Simulation summary

tetragonal zircon BiVO4 (space group I41/amd), Nb substituting for V, 1 in 6 by HLE17 → theoretical largest E_g near the Fermi energy 2.528 eV, theoretical energy gap between occupied and unoccupied states 2.528 eV
ordered In0.5Al0.5Se (space group C2/m, No. 12) by r²SCAN → heat of formation -0.78 eV atom⁻¹
La2CoGe2 (space group C2/m, No. 12), Co(Ge)^× center (9-fold site), 30-atom cell by r²SCAN → near-Fermi-level density of states (DOS, window half-width ≈ 0.4 eV) 0.662 states/eV per atom, degree of spin polarisation around E_F -30.48 %, total spin moment per cell 5.728 μ_B, maximum spin magnetic moment on a single atom 1.567 μ_B
TaMoS2Te2, Nb(Ta) center in a sheet, 1 in 6 by r²SCAN → cell parameter a 3.466 angstrom, unit-cell parameter b 6.004 angstrom, distance between the outermost atomic planes 3.344 angstrom, avg. dopant–NN distance (3 neighbors) 2.452 angstrom, relative variation of the area per atom 0.039 %
ordered CaMg0.5Zn1.5 (space group R-3m, No. 166), Ca(Mg)^× center, 24-atom cell by GGA-PBEsol → near-Fermi-level density of states (DOS, window half-width ≈ 0.4 eV) 0.602 states/eV per atom
CaIrP, (100) slab, about 8 Å thick (on the ordered crystal's own axes), with La for the outermost Ca by HSE → near-Fermi-level density of states (DOS, window half-width ≈ 0.2 eV) 0.431 states/eV per atom
Sc3Cu2Zn3 (space group P-62m, No. 189), Hg(Zn) center, 1 in 9 by HSE → near-Fermi-level density of states (DOS, window half-width ≈ 0.4 eV) 0.614 states/eV per atom
NiTeS, neutral S vacancy in a sheet, 36-atom cell, from the pure elements by PET-OMat-S (machine-learned potential) → E_form 0.22 eV
Ni2Sn3, (0001) slab, about 11 Å thick, with Co for the outermost Ni by SOGGA → net magnetic moment μ 0.13 Bohr magnetons per atom
Ga2BN3(1 0 0) surface (space group Imm2, No. 44), 4.4 Å film by PET-OMat-S (machine-learned potential) → γ_surf 1.50 J m-2
IrCo5Al6(0 1 0) surface (space group Cmmm, No. 65), 6.1 Å film by vdW-DF-cx → work function Φ 4.75 eV
W4Ta3Mo9 (space group Pm-3m, No. 221) by r²SCAN → reflectance R at λ = 589 nm 54.92 %, k (589 nm) 3.286, n at 193 nm 1.037, k (193 nm) 3.443